crystal	case	functional	remark	¹⁷O quadrupole coupling constant (C_Q) [MHz]
amorphous InGaZnO4 of low density (4.75 g/cm³)	O atom (bonded to 2 In and 2 Zn; to 1 In and 2 Zn without the defect; 3.63 Å from the defect) at an O vacancy (charge 0; the missing O was bonded to 3 In; nearest metals In at 1.9 Å, In at 2.1 Å, In at 2.4 Å, Ga at 3.3 Å and Ga at 3.6 Å)	LAK on r²SCAN geometries	such values missed their lab check; a learned potential made the glass	-2.11